Within optB86b-vdW, rhombohedral Zn2ScAlS5 (space group R3m, rhombohedral) is found to have an average volume per atom of 20.1 Å^3/atom.
Within DFT-r2SCAN, cubic Bi2Mn2O7 (space group Fd-3m, cubic) is found to have an average volume per atom of 11.8 Å^3/atom.
tetragonal germanium(IV) oxide was studied in DFT-r2SCAN, where its G-modulus equals 149 GPa and its modulus of elasticity in tension equals 373 GPa. In experiments on it, the shear modulus is 150.8 GPa (rutile structure, 298 K, isotropic average) and the Young's modulus is 378 GPa (tetragonal, isotropic average).
Within DFT-r2SCAN, triclinic Mg2Pd3F15 (space group P-1, triclinic) (remark: the magnetic order is undecided) is found to have a net magnetic moment μ of 0.05 μB/atom.
Within DFT-r2SCAN, orthorhombic Na2Se2O7 (011) (space group Pnma, orthorhombic) is found to have a valence band maximum below the vacuum level of 7.79 eV.
Within DFT-r2SCAN, orthorhombic FeNi2Pt2 (space group Cmmm, orthorhombic) is found to have a net magnetic moment μ of 1.10 μB/atom.
Within PET-OMat, harmonic, on a structure that the potential relaxed and DFT didn't, triclinic CuAuO(SeO3) (space group P-1, triclinic) is found to have a lowest zone-center optical phonon frequency (MLIP, imaginary shown as negative) of 46 cm⁻¹, a ML-potential frequency of the top Gamma-point phonon excluding the LO shift of 782 cm⁻¹, a MLIP-predicted frequency of the softest cell-doubling mode (negative for an unstable mode) of 20 cm⁻¹, a most negative phonon frequency (MLIP, 0 if no imaginary modes) of 0 cm⁻¹, a highest phonon frequency from a machine-learned interatomic potential of 787 cm⁻¹ and a first moment of the normalised phonon DOS from a machine-learned potential of 304 cm⁻¹.
Within r²SCAN+U, monoclinic KCo(HCO2)3 (potassium cobalt formate) (space group C2/c, monoclinic) is found to have a G-modulus of 15 GPa and a modulus of elasticity in tension of 39 GPa.
orthorhombic Cu3SF (space group Amm2, orthorhombic) was studied in r²SCAN+rVV10, where its formation energy equals -0.51 eV/atom.
tetragonal Na6Co2O5 (space group P42/mnm, tetragonal) was studied in the RPA on the spins' coupling (on r²SCAN+U's orbitals), where its RPA energy gain of ferromagnetic over antiparallel alignment equals -88 meV per magnetic atom.
Within DFT-r2SCAN, monoclinic Cu2ZrRuO6 (space group P21, monoclinic) is found to have a maximum magnetic moment on an individual atom of 0.99 Bohr magnetons and a magnetic polarization J of 0.00 T.
Within r²SCAN+rVV10, tetragonal SnIr2O6 (space group P42/mnm, tetragonal) is found to have a maximum magnetic moment on an individual atom of 0.22 Bohr magnetons, a magnetic polarization J of 0.00 T and an energy of the lowest non-ferromagnetic order relative to the ferromagnetic state of -13 meV per magnetic atom.
Within DFT-r2SCAN, monoclinic GaNbWO6 (space group P21, monoclinic) is found to have a formation energy of -2.36 eV/atom.
monoclinic La2Co3Ru (space group C2/m, monoclinic) (j: 0.2, double counting: fixed, bands: r2scan, kelvin: 600) was studied in r²SCAN+DMFT at 600 K with J = 0.2 eV and a fixed double counting, paramagnetic, where its DMFT-calculated electronic gap of the paramagnet equals 0.0 eV, its m*/m_DFT from DMFT equals 1.50, its DMFT-calculated electronic heat capacity coefficient per f.u. equals 31.0 mJ/(mol K²), its largest long-lived local moment of the paramagnet along a single axis from dynamical mean-field theory equals 0.30 Bohr magnetons and its largest equal-time local moment ⟨m_z²⟩^(1/2) from dynamical mean-field theory (DMFT) equals 1.42 Bohr magnetons.
Within DFT-r2SCAN, orthorhombic In3O4 (space group Immm, orthorhombic) is found to have an average volume per atom of 14.8 Å^3/atom.
Within DFT-r2SCAN, Heusler Ru2MnGa (space group Fm-3m, cubic) is found to have a bulk modulus of 226 GPa.
Within G₀W₀@HSE06 with spin-orbit coupling, TlInAs2 (space group Cmmm) (start: HSE06) is found to have a G₀W₀ margin of the topological class of 0.41 eV, an E_inv (G0W0, negative for inverted bands) of -0.41 eV and a lasting inversion energy from one-shot GW of -0.41 eV.
Within r²SCAN+rVV10, monoclinic Si14Bi15Se6 (space group Cm, monoclinic) (spin polarization neglected) is found to have a calculated density of 6.49 g cm⁻³, a cohesive energy (E_coh) of 3.55 eV/atom and a N(EF) of 0.077 per eV per atom.
Within DFT-r2SCAN, L11 PtCu (space group R-3m, rhombohedral) is found to have a G-modulus of 82 GPa and a modulus of elasticity in tension of 218 GPa.
tetragonal Mn3Ni (space group P4/mmm, tetragonal) was studied in DFT-r2SCAN, where its average volume per atom equals 13.5 Å^3/atom.
Within DFT-r2SCAN, mullite-type Bi2Fe4O9 (100) is found to have a valence band maximum below the vacuum level of 4.13 eV.
orthorhombic MgNiZrO4 (space group Pnma, orthorhombic) was studied in r²SCAN+U, where its theoretical direct band gap equals 2.61 eV.
Within r²SCAN+rVV10, monoclinic ZnSn2Sb2 (space group C2, monoclinic) is found to have a net magnetic moment μ of 0.00 μB/atom.
Within DFT-r2SCAN, triclinic Ba4CuN3 (space group P-1, triclinic) is found to have an average volume per atom of 27.2 Å^3/atom.